Simulation summary

With r2SCAN meta-GGA, we obtain for SrCuIn6 (P4/mmm, no. 123) a Cu 3d PDOS per atom integrated over occupied states of 9.7, a centroid of the occupied Cu 3d PDOS (EF = 0) of -3.34 eV, an In 5s PDOS per atom integrated over occupied states of 1.1, a centroid of the occupied In 5s PDOS (EF = 0) of -5.95 eV, an In 5p PDOS per atom integrated over occupied states of 2.2 and a centroid of the occupied In 5p PDOS (EF = 0) of -3.23 eV.

Calculations on LaNi2In3 (P6/mmm, no. 191) with r2SCAN meta-GGA yield an In 5s PDOS per atom integrated over occupied states of 1.0, a centroid of the occupied In 5s PDOS (EF = 0) of -6.39 eV, an In 5p PDOS per atom integrated over occupied states of 2.3 and a centroid of the occupied In 5p PDOS (EF = 0) of -3.24 eV.

Calculations on Sc2Cu2In (P4/mbm, no. 127) with r2SCAN meta-GGA yield an In 5p PDOS per atom integrated over occupied states of 2.8 and a centroid of the occupied In 5p PDOS (EF = 0) of -2.46 eV.

Calculations on chromium gallium carbide (P6_3/mmc, no. 194) with r2SCAN meta-GGA yield a C 2p PDOS per atom integrated over occupied states of 3.3 and a centroid of the occupied C 2p PDOS (EF = 0) of -4.69 eV.

Calculations on C11H12O2S2 (P21) with r2SCAN+rVV10 yield a S 3p PDOS per atom integrated over occupied states of 2.8 and a band center ε_3p − E_VBM of occupied S states of -4.89 eV.

With r2SCAN meta-GGA, we obtain for Sc6CO2N2 (C2/m) a N 2p PDOS per atom integrated over occupied states of 4.2 and a centroid of the occupied N 2p PDOS (EF = 0) of -4.29 eV.

With r2SCAN meta-GGA, we obtain for LaPt2Al4Si (P4/nmm) a La 5d PDOS per atom integrated over occupied states of 2.2, a centroid of the occupied La 5d PDOS (EF = 0) of -2.74 eV, a La 4f PDOS per atom integrated over occupied states of 0.2, a centroid of the occupied La 4f PDOS (EF = 0) of -1.97 eV, a Pt 5d PDOS per atom integrated over occupied states of 9.0 and a centroid of the occupied Pt 5d PDOS (EF = 0) of -4.25 eV.

With r2SCAN meta-GGA, we obtain for HfZrPd2Sn2 (Pm, no. 6) a Hf 5d PDOS per atom integrated over occupied states of 2.9, a band center ε_5d − E_VBM of occupied Hf states of -2.27 eV, a Zr 4d PDOS per atom integrated over occupied states of 2.9, a band center ε_4d − E_VBM of occupied Zr states of -2.12 eV, a Pd 4d PDOS per atom integrated over occupied states of 9.1 and a band center ε_4d − E_VBM of occupied Pd states of -4.03 eV.

Calculations on Ca2Pt4InSb3 (P-4m2, no. 115) with r2SCAN meta-GGA yield a Pt 5d PDOS per atom integrated over occupied states of 9.2, a centroid of the occupied Pt 5d PDOS (EF = 0) of -3.62 eV, an In 5s PDOS per atom integrated over occupied states of 1.3, a centroid of the occupied In 5s PDOS (EF = 0) of -6.11 eV, an In 5p PDOS per atom integrated over occupied states of 2.3 and a centroid of the occupied In 5p PDOS (EF = 0) of -3.63 eV.

With r2SCAN meta-GGA, we obtain for 6H-perovskite Ba3InRu2O9 a Ba 5p PDOS per atom integrated over occupied states of 5.9, a band center ε_5p − E_VBM of occupied Ba states of -11.97 eV, an In 5s PDOS per atom integrated over occupied states of 0.5, a band center ε_5s − E_VBM of occupied In states of -7.23 eV, an In 5p PDOS per atom integrated over occupied states of 0.7 and a band center ε_5p − E_VBM of occupied In states of -5.05 eV.

With r2SCAN+rVV10, we obtain for C9H27Ge4 (R-3, no. 148) a Ge 4s PDOS per atom integrated over occupied states of 1.1, a band center ε_4s − E_VBM of occupied Ge states of -7.84 eV, a Ge 4p PDOS per atom integrated over occupied states of 2.3, a C 2p PDOS per atom integrated over occupied states of 3.6, a band center ε_2p − E_VBM of occupied C states of -3.95 eV and a H 1s PDOS per atom integrated over occupied states of 0.7.

With r2SCAN meta-GGA, we obtain for PdAg4Au5 (P-1) a Pd 4d PDOS per atom integrated over occupied states of 9.5, a centroid of the occupied Pd 4d PDOS (EF = 0) of -2.21 eV, an Ag 4d PDOS per atom integrated over occupied states of 9.9, a centroid of the occupied Ag 4d PDOS (EF = 0) of -4.64 eV, an Au 5d PDOS per atom integrated over occupied states of 9.8 and a centroid of the occupied Au 5d PDOS (EF = 0) of -4.31 eV.

Calculations on Ni2PdGa (P4/mmm, no. 123) with r2SCAN meta-GGA yield a Ga 4p PDOS per atom integrated over occupied states of 2.3 and a centroid of the occupied Ga 4p PDOS (EF = 0) of -4.19 eV.

With r2SCAN+rVV10, we obtain for ammonium sulphate (Pnma, no. 62) a N 2p PDOS per atom integrated over occupied states of 4.2, a band center ε_2p − E_VBM of occupied N states of -6.88 eV, a H 1s PDOS per atom integrated over occupied states of 0.5, a band center ε_1s − E_VBM of occupied H states of -7.06 eV, a S 3p PDOS per atom integrated over occupied states of 1.2 and a band center ε_3p − E_VBM of occupied S states of -5.47 eV.

With r2SCAN meta-GGA, we obtain for Cu3Cr8GeS16 (R3m, no. 160) a Ge 4p PDOS per atom integrated over occupied states of 2.1, a S 3p PDOS per atom integrated over occupied states of 4.7 and a centroid of the occupied S 3p PDOS (EF = 0) of -3.60 eV.

Calculations on Ca2Pt4AgGa3 (P-4m2) with r2SCAN meta-GGA yield a Pt 5d PDOS per atom integrated over occupied states of 9.1, a centroid of the occupied Pt 5d PDOS (EF = 0) of -3.42 eV, an Ag 4d PDOS per atom integrated over occupied states of 9.8, a centroid of the occupied Ag 4d PDOS (EF = 0) of -5.00 eV, a Ga 4s PDOS per atom integrated over occupied states of 1.4 and a centroid of the occupied Ga 4s PDOS (EF = 0) of -6.79 eV.

Calculations on Y4Nb2Zn3C3 (C2/c) with r2SCAN meta-GGA yield a C 2p PDOS per atom integrated over occupied states of 3.3 and a centroid of the occupied C 2p PDOS (EF = 0) of -2.85 eV.

With r2SCAN meta-GGA, we obtain for TaMnRuGa (F-43m) a Ta 5d PDOS per atom integrated over occupied states of 4.0, a centroid of the occupied Ta 5d PDOS (EF = 0) of -2.93 eV, a Mn 3d PDOS per atom integrated over occupied states of 5.7, a centroid of the occupied Mn 3d PDOS (EF = 0) of -2.67 eV, a Ru 4d PDOS per atom integrated over occupied states of 7.4 and a centroid of the occupied Ru 4d PDOS (EF = 0) of -2.98 eV.

Calculations on Zn2InVO6 (C2/c, no. 15) with r2SCAN meta-GGA yield a Zn 3d PDOS per atom integrated over occupied states of 9.9, a band center ε_3d − E_VBM of occupied Zn states of -4.22 eV, an In 5s PDOS per atom integrated over occupied states of 0.6, a band center ε_5s − E_VBM of occupied In states of -5.01 eV, an In 5p PDOS per atom integrated over occupied states of 0.7 and a band center ε_5p − E_VBM of occupied In states of -3.82 eV.

With r2SCAN meta-GGA, we obtain for Na2UZrN4 (P2/m, no. 10) a U 6d PDOS per atom integrated over occupied states of 2.0, a band center ε_6d − E_VBM of occupied U states of -3.19 eV, a U 5f PDOS per atom integrated over occupied states of 2.6, a band center ε_5f − E_VBM of occupied U states of -1.69 eV, a Zr 4d PDOS per atom integrated over occupied states of 2.1 and a band center ε_4d − E_VBM of occupied Zr states of -2.81 eV.

Calculations on Cs3HgCd2F9 (P-3m1) with r2SCAN meta-GGA yield a F 2p PDOS per atom integrated over occupied states of 5.8 and a band center ε_2p − E_VBM of occupied F states of -2.11 eV.

With r2SCAN+U, we obtain for Cr2Ti5O13 (P-1, no. 2) a Cr 3d PDOS per atom integrated over occupied states of 4.1, a band center ε_3d − E_VBM of occupied Cr states of -2.52 eV, a Ti 3d PDOS per atom integrated over occupied states of 1.8, a band center ε_3d − E_VBM of occupied Ti states of -4.46 eV, an O 2p PDOS per atom integrated over occupied states of 4.9 and a band center ε_2p − E_VBM of occupied O states of -3.69 eV.

With r2SCAN meta-GGA, we obtain for beta-RbCuC2 a Rb 4p PDOS per atom integrated over occupied states of 6.0, a band center ε_4p − E_VBM of occupied Rb states of -10.35 eV, a Cu 3d PDOS per atom integrated over occupied states of 9.6, a band center ε_3d − E_VBM of occupied Cu states of -1.41 eV, a C 2p PDOS per atom integrated over occupied states of 3.3 and a band center ε_2p − E_VBM of occupied C states of -2.82 eV.

With r2SCAN meta-GGA, we obtain for DyCuSn (P6_3/mmc, no. 194) a Dy 5d PDOS per atom integrated over occupied states of 2.2, a centroid of the occupied Dy 5d PDOS (EF = 0) of -2.48 eV, a Cu 3d PDOS per atom integrated over occupied states of 9.7, a centroid of the occupied Cu 3d PDOS (EF = 0) of -3.24 eV, a Sn 5s PDOS per atom integrated over occupied states of 1.3 and a centroid of the occupied Sn 5s PDOS (EF = 0) of -7.99 eV.